DFT results

interstitial H near the amorphous SiO2/β-Ga2O3(-201) interface, 1.6 Å into the amorphous SiO2 from interface 2, bonded to 1 O at charge +1, bonded to 1 Ga at charge -1 by HSE06 (remark: one site in one model; a metastable level; the H stays a proton, with its electrons on the stack's own atoms; this method missed its lab check) -> (0/-1) CTL referenced to the VBM of β-Ga2O3 1.93 eV, transition level below conduction band of β-Ga2O3 (0/-1) 2.26 eV, (0/-1) charge transition level above the VBM of amorphous SiO2 2.34 eV, energy from the 0/-1 transition level up to the amorphous SiO2 CBM 5.13 eV
missing O atom near the interface of noncrystalline Al2O3 with the β-Ga2O3(-201) surface, 1.0 Å into the amorphous Al2O3 from interface 2 by TASK (remark: one site in one model; one charge is only metastable; a lower structure may be missing; the same calculation in HSE06 missed its lab check) -> (+2/+1) CTL referenced to the VBM of β-Ga2O3 4.42 eV